Simulation summary

## Bi_i in amorphous TiN, largest-void insertion with ionic relaxation, mean of the per-site values
RPBE on r2SCAN geometries results
remark: the same calculation in r2SCAN missed its lab check; a learned potential made the glass; other atoms move most in some hops; single hops understate the barrier to diffusion
migration barrier of the lowest-energy single hop, relative to its starting site: 2.04 eV
solution energy at the transition state of the lowest-barrier hop (bulk Bi reference): 4.41 eV

## Au_i in amorphous TiB2, largest-void insertion with ionic relaxation, mean of the per-site values
RPBE on r2SCAN geometries results
remark: the same calculation in r2SCAN missed its lab check; a learned potential made the glass; the glass settled further at some sites; some hops end in hardly any well; single hops understate the barrier to diffusion
migration barrier of the lowest-energy single hop, relative to its starting site: 2.31 eV
solution energy at the transition state of the lowest-barrier hop (bulk Au reference): 3.24 eV

## an extra Na atom in amorphous W50Si20N30, relaxed from the largest voids, mean over sites
r²SCAN results
remark: this method missed its lab check; a learned potential made the glass; the glass settled further at some sites; single hops understate the barrier to diffusion
migration barrier of the lowest-energy single hop, relative to its starting site: 2.06 eV
solution energy at the transition state of the lowest-barrier hop (bulk Na reference): 2.48 eV

## In_i in amorphous Mo2C, largest-void insertion with ionic relaxation, mean of the per-site values
r²SCAN results
remark: this method missed its lab check; a learned potential made the glass; single hops understate the barrier to diffusion
migration barrier of the lowest-energy single hop, relative to its starting site: 2.28 eV
solution energy at the transition state of the lowest-barrier hop (bulk In reference): 4.43 eV

## Zr_i in amorphous NbN, largest-void insertion with ionic relaxation, mean of the per-site values
PBEsol on r2SCAN geometries results
remark: the same calculation in r2SCAN missed its lab check; a learned potential made the glass; other atoms move most in some hops; single hops understate the barrier to diffusion
migration barrier of the lowest-energy single hop, relative to its starting site: 1.94 eV

## an extra Ti atom in amorphous Ir45Ta55, relaxed from the largest voids, mean over sites
PBEsol on r2SCAN geometries results
remark: the same calculation in r2SCAN missed its lab check; a learned potential made the glass; single hops understate the barrier to diffusion
migration barrier of the lowest-energy single hop, relative to its starting site: 1.44 eV